Simulation summary

PBE0-D3(BJ)/SMD//B3LYP-D4 predicts that the Si(NH<sub>2</sub>)<sub>2</sub>(OH)-NHSiH<sub>3</sub> + H2O reaction in aqueous solution (Si–N cleavage, silicon nitride cluster model) (associative mechanism, in pure water, 6 extra water molecules treated explicitly) (remark: this method missed its lab check) has a ΔG of the fifth intermediate (adduct) vs. separated reactants at 25 °C of 6.5 kJ mol⁻¹ and a free energy of the product complex with respect to the isolated reactants at 25 °C of -46.4 kJ mol⁻¹.